Calculated properties

Compound; Case; Method; Remark; Result
β-Si3N4(0001) at a coverage of 6.0 F nm⁻² plus 6.0 NH nm⁻²; etch step (*N)2(*NH)SiF + Cl(g) → (*N)2SiClF + *NH• (Cl• breaking the Si-N back bond (to *NH), from the Si side), 1.50 nm² surface cell; HSE06-D3(BJ)//r2SCAN+rVV10 with a CCSD(T) cluster correction; "this method missed its lab check on barriers; a higher saddle may lie on the way; a lower path may exist; any barrier to the etchant's arrival is left out; semilocal DFT tends to lower or remove radicals' barriers; the saddle covers only a later part of the step; the saddle may be that of another motion; without the halogen atom's spin-orbit coupling"; transition-state energy (relative to the separated reactants) 4.41 eV
a-SiCN:H with 21 at.% H (modeled as Si46N32C26H28); reaction Si-H + HCl → Si-Cl + H2 of one molecule with one Si-H bond, typical-bond average, N = 3; PBE0-D3(BJ) on r2SCAN+rVV10 geometries; "barely checked against measurements; the glass is a bond-switching model; this glass's gap and easiest reactions may be those of defects; probably about 0.2 eV too low, to judge by coupled cluster on molecules; many such bonds gave no path"; "transition-state energy (relative to the free gas and the empty glass) 1.14 eV; activation barrier (from the molecule's lowest state beside the bond) 0.90 eV"
porous organosilicate glass (SiCOH) with two methyl groups to three Si (modelled as Si27C18O45H54); reaction Si-O + CH3OH → Si-OCH3 + H-O of one molecule with one Si-O bond, at one 1.62 Å bond picked as typical, with the attacked Si bonded to 3 O and 1 C, and the leaving O to 2 Si at an angle of 150° to the bond; r2SCAN+rVV10; "barely checked against measurements; the glass is a bond-switching model; probably about 0.2 eV too low, to judge by coupled cluster on molecules"; "transition-state energy (relative to the free gas and the empty glass) 1.25 eV; activation barrier (from the molecule's lowest state beside the bond) 1.64 eV"